| crystal | case | functional | remark | result |
|---|---|---|---|---|
| the reaction BHBr2* → BHBr* + Br* on Mo(111) | - | harmonic transition-state theory on RPBE//rev-vdW-DF2 | a reactant or product has no intact minimum; further bonds break past the saddle | log10 of the forward rate coefficient in s⁻¹ at 200 °C 12.0; log10 of the forward rate coefficient in s⁻¹ at 300 °C 12.1; log10 of the forward rate coefficient in s⁻¹ at 400 °C 12.2; log10 of the reaction probability per incident gas molecule at 300 °C 0.0 |
| scission of surface-bound RuO(C2H4)F3 into surface-bound RuOF3 and C2H4 on Ru(0001) | - | harmonic transition-state theory on RPBE//rev-vdW-DF2 | only an estimate, as no saddle converged; further bonds break past the saddle | log10 of the forward rate coefficient in s⁻¹ at 200 °C 8.6; log10 of the forward rate coefficient in s⁻¹ at 300 °C 9.4; log10 of the forward rate coefficient in s⁻¹ at 400 °C 10.0; log10 k_b (s⁻¹ per site, unit coverages) at 300 °C 3.7 |
| *CH3CHC → *CH2CHC + *H on the Al/Sc-terminated Al3Sc(111) facet | - | harmonic transition-state theory on optB88-vdW//rev-vdW-DF2 | the same calculation in rev-vdW-DF2 missed its lab check on barriers | log10 of the forward rate coefficient in s⁻¹ at 200 °C 5.5; log10 of the forward rate coefficient in s⁻¹ at 300 °C 6.7; log10 of the forward rate coefficient in s⁻¹ at 400 °C 7.5; log10 k_b (s⁻¹ per site, unit coverages) at 300 °C 8.7 |
| the reaction AlCl* → Al* + Cl* on Ir(111) | - | harmonic transition-state theory on RPBE//rev-vdW-DF2 | - | log10 of the forward rate coefficient in s⁻¹ at 200 °C -5.4; log10 of the forward rate coefficient in s⁻¹ at 300 °C -2.4; log10 of the forward rate coefficient in s⁻¹ at 400 °C -0.2; log10 k_b (s⁻¹ per site, unit coverages) at 300 °C 11.5; log10 of the reaction probability per incident gas molecule at 300 °C 0.0 |
| Ta(NH3)Br* isomerization to Ta(HBr)(NH2)* on ε-TaN(10-11) (N termination) | - | harmonic transition-state theory on rev-vdW-DF2 | this method missed its lab check on barriers | log10 of the forward rate coefficient in s⁻¹ at 200 °C -5.8; log10 of the forward rate coefficient in s⁻¹ at 300 °C -2.5; log10 of the forward rate coefficient in s⁻¹ at 400 °C -0.1; log10(k_rev/s⁻¹) at 300 °C 9.5 |
| the reaction cyclo[CH(SiI)CHCHCHCH]* → (Cp)* + SiI* on Ni/Si-terminated NiSi(111) | - | harmonic transition-state theory on RPBE//rev-vdW-DF2 | the barrier may be too low, as DFT didn't follow the whole path | log10 of the forward rate coefficient in s⁻¹ at 200 °C 9.9; log10 of the forward rate coefficient in s⁻¹ at 300 °C 10.7; log10 of the forward rate coefficient in s⁻¹ at 400 °C 11.2; log10 k_b (s⁻¹ per site, unit coverages) at 300 °C 1.7 |
| bond scission of adsorbed PF2O that gives PF2* and O* on rhodium (111) | - | harmonic transition-state theory on rev-vdW-DF2 | this method missed its lab check on barriers | log10 of the forward rate coefficient in s⁻¹ at 200 °C -2.0; log10 of the forward rate coefficient in s⁻¹ at 300 °C 0.6; log10 of the forward rate coefficient in s⁻¹ at 400 °C 2.4; log10 k_b (s⁻¹ per site, unit coverages) at 300 °C 2.6 |
| elementary step TiCl4* + SiCl3* → TiCl3* + SiCl4* on Si-terminated C54-TiSi2(111) | - | harmonic transition-state theory on r2SCAN+rVV10//rev-vdW-DF2 | the same calculation in rev-vdW-DF2 missed its lab check on barriers; further bonds break past the saddle | log10 of the forward rate constant in s⁻¹ at 200 °C, per site at unit coverages 1.7; log10 of the forward rate constant in s⁻¹ at 300 °C, per site at unit coverages 3.6; log10 of the forward rate constant in s⁻¹ at 400 °C, per site at unit coverages 5.0; log10 k_b (s⁻¹ per site, unit coverages) at 300 °C 7.8 |
| BH2OC(CH3)(CHC(CH3)(O))* → acac* + BH2* on Ni(111) | acac: acetylacetonate | harmonic transition-state theory on rev-vdW-DF2 | this method missed its lab check on barriers | log10 of the forward rate coefficient in s⁻¹ at 200 °C 4.7; log10 of the forward rate coefficient in s⁻¹ at 300 °C 6.2; log10 of the forward rate coefficient in s⁻¹ at 400 °C 7.3; log10 k_b (s⁻¹ per site, unit coverages) at 300 °C 8.5; log10 of the reaction probability per incident gas molecule at 300 °C -0.1 |
| CoCl* → Co* + Cl* on Si-terminated CoSi2(111) | - | harmonic transition-state theory on RPBE//rev-vdW-DF2 | - | log10 of the forward rate coefficient in s⁻¹ at 200 °C 7.2; log10 of the forward rate coefficient in s⁻¹ at 300 °C 8.2; log10 of the forward rate coefficient in s⁻¹ at 400 °C 8.8; log10 k_b (s⁻¹ per site, unit coverages) at 300 °C 8.5 |
| splitting of chemisorbed CH2 into adsorbed CH and a hydrogen adatom on Si-terminated TaSi2(10-12) | - | harmonic transition-state theory on optB88-vdW//rev-vdW-DF2 | the same calculation in rev-vdW-DF2 missed its lab check on barriers; the surface itself rearranges | log10 of the forward rate coefficient in s⁻¹ at 200 °C 7.7; log10 of the forward rate coefficient in s⁻¹ at 300 °C 8.6; log10 of the forward rate coefficient in s⁻¹ at 400 °C 9.3 |
| the reaction N(CH3)2* → CH3NCH2* + H* on Si-terminated NbSi2(10-12) | - | harmonic transition-state theory on rev-vdW-DF2 | this method missed its lab check on barriers | log10 of the forward rate coefficient in s⁻¹ at 200 °C 0.0; log10 of the forward rate coefficient in s⁻¹ at 300 °C 2.3; log10 of the forward rate coefficient in s⁻¹ at 400 °C 3.9; log10 k_b (s⁻¹ per site, unit coverages) at 300 °C 3.8 |
| decomposition CH3CHCH3* → CH3CHCH2* + H* over Al-terminated γ-TiAl(110) | - | harmonic transition-state theory on optB88-vdW//rev-vdW-DF2 | the same calculation in rev-vdW-DF2 missed its lab check on barriers | log10 of the forward rate coefficient in s⁻¹ at 200 °C 3.3; log10 of the forward rate coefficient in s⁻¹ at 300 °C 5.0; log10 of the forward rate coefficient in s⁻¹ at 400 °C 6.1; log10 k_b (s⁻¹ per site, unit coverages) at 300 °C 3.6 |
| the reaction MoCl5* + Si* → MoCl4* + SiCl* on Si-terminated Mo5Si3(110) | - | harmonic transition-state theory on RPBE//rev-vdW-DF2 | further bonds break past the saddle | log10 of the forward rate constant in s⁻¹ at 200 °C, per site at unit coverages 1.9; log10 of the forward rate constant in s⁻¹ at 300 °C, per site at unit coverages 3.9; log10 of the forward rate constant in s⁻¹ at 400 °C, per site at unit coverages 5.2 |
| the reaction CH2NH* → CH2* + NH* on Si-terminated NiSi2(111) | - | harmonic transition-state theory on rev-vdW-DF2 | this method missed its lab check on barriers | log10 of the forward rate coefficient in s⁻¹ at 200 °C -2.5; log10 of the forward rate coefficient in s⁻¹ at 300 °C 0.3; log10 of the forward rate coefficient in s⁻¹ at 400 °C 2.2; log10 k_b (s⁻¹ per site, unit coverages) at 300 °C 4.0; log10 of the reaction probability per incident gas molecule at 300 °C -5.2 |
| reaction AlH3(N(CH3)3)* → AlH2(N(CH3)3)* + H* on Al-terminated θ-CuAl2(001) precovered with 1.1 acac per nm² | 1.83 nm² cell, acac: acetylacetonate | harmonic transition-state theory on rev-vdW-DF2 | this method missed its lab check on clean surfaces' barriers; may be too fast, as any rise to the separated fragments isn't counted | log10 of the forward rate coefficient in s⁻¹ at 200 °C 7.9; log10 of the forward rate coefficient in s⁻¹ at 300 °C 8.9; log10 of the forward rate coefficient in s⁻¹ at 400 °C 9.6; log10(reaction probability per collision from the gas) at 300 °C, site blocking by the layer ignored 0.0 |
| loss of one H from SiH3OC(CH3)(CHC(CH3)(O))* to form SiH2OC(CH3)(CHC(CH3)(O))* and H* on cobalt (0001) | - | harmonic transition-state theory on optB88-vdW//rev-vdW-DF2 | the same calculation in rev-vdW-DF2 missed its lab check on barriers; a lower, chelated state may have been missed; the path may rise further; it probably has a faster way to split; only an estimate, as no saddle converged; further bonds break past the saddle | log10 of the forward rate coefficient in s⁻¹ at 200 °C 8.8; log10 of the forward rate coefficient in s⁻¹ at 300 °C 9.4; log10 of the forward rate coefficient in s⁻¹ at 400 °C 9.7 |
| splitting of chemisorbed CH3CH2CH2CH into adsorbed CH3CH2CH2C and a hydrogen adatom on Al-terminated Al3Ti(110) | - | harmonic transition-state theory on optB88-vdW//rev-vdW-DF2 | the same calculation in rev-vdW-DF2 missed its lab check on barriers | log10 of the forward rate coefficient in s⁻¹ at 200 °C 8.5; log10 of the forward rate coefficient in s⁻¹ at 300 °C 9.3; log10 of the forward rate coefficient in s⁻¹ at 400 °C 9.9; log10 k_b (s⁻¹ per site, unit coverages) at 300 °C 10.1 |
| bond scission of adsorbed NH2N that gives NHN* and H* on copper (111) | - | harmonic transition-state theory on optB88-vdW//rev-vdW-DF2 | the same calculation in rev-vdW-DF2 missed its lab check on barriers | log10 of the forward rate coefficient in s⁻¹ at 200 °C 0.5; log10 of the forward rate coefficient in s⁻¹ at 300 °C 2.6; log10 of the forward rate coefficient in s⁻¹ at 400 °C 4.1; log10 k_b (s⁻¹ per site, unit coverages) at 300 °C 5.5 |
| SiH3F* → SiH3* + F* on the Si-terminated tetragonal MoSi2(112) surface | - | harmonic transition-state theory on r2SCAN+rVV10//rev-vdW-DF2 | the same calculation in rev-vdW-DF2 missed its lab check on barriers | log10 of the forward rate coefficient in s⁻¹ at 200 °C 4.3; log10 of the forward rate coefficient in s⁻¹ at 300 °C 5.6; log10 of the forward rate coefficient in s⁻¹ at 400 °C 6.5; log10 k_b (s⁻¹ per site, unit coverages) at 300 °C -5.2; log10 of the reaction probability per incident gas molecule at 300 °C -6.9 |
| Cl loss from SiCl2I* to give SiClI* and Cl* on the Si-terminated (210) facet of TiSi (axis convention b < c < a) | - | harmonic transition-state theory on rev-vdW-DF2 | this method missed its lab check on barriers | log10 of the forward rate coefficient in s⁻¹ at 200 °C 11.3; log10 of the forward rate coefficient in s⁻¹ at 300 °C 11.6; log10 of the forward rate coefficient in s⁻¹ at 400 °C 11.7; log10 k_b (s⁻¹ per site, unit coverages) at 300 °C 9.6 |
| SiFI2* → SiFI* + I* on the Si-terminated tetragonal WSi2(112) surface | - | harmonic transition-state theory on optB88-vdW//rev-vdW-DF2 | the same calculation in rev-vdW-DF2 missed its lab check on barriers; the surface itself rearranges | log10 of the forward rate coefficient in s⁻¹ at 200 °C 12.3; log10 of the forward rate coefficient in s⁻¹ at 300 °C 12.4; log10 of the forward rate coefficient in s⁻¹ at 400 °C 12.4; log10 k_b (s⁻¹ per site, unit coverages) at 300 °C 8.9 |